With DFT-PBEsol, we obtain for AgPdSn [Imm2] a minimum optical phonon frequency ω_min at the Γ point (imaginary modes negative) of 111.1 cm⁻¹.